Simulation summary

1. C in Fd-3m, Cu on C's site, charge 0, spin 3/2, about Td symmetry, nucleus: C with 3 C at 1.50 Å and 1 Cu at 1.79 Å, 1.79 Å from the atom with the most spin, mean of 4 alike: r2SCAN on HSE06 geometries spin density integrated over the atom's Voronoi cell 0.365 electrons
2. oxidative reaction of CH3C(O)OOH with the Si–Si linkage of the silicon model cluster SiHF<sub>2</sub>–SiH<sub>3</sub> in aqueous medium, stepwise oxidative pathway, 1 M etchant, 3 added explicit waters: PBE0-D3(BJ)/SMD//B3LYP-D4 (remark: this method missed its lab check) ΔG(separated reactants → reactant complex) at 25 °C 25.5 kJ/mol, ΔG of the adduct intermediate with respect to the separate reactants at 25 °C 30.2 kJ/mol, Gibbs energy of the second transition state relative to the separated reactants (2 Si-O bonds form, Si-Si breaks and O-O breaks, 25 °C) 43.0 kJ/mol, ΔG<sub>PC</sub> relative to isolated reactants (T = 25 °C) -502.8 kJ/mol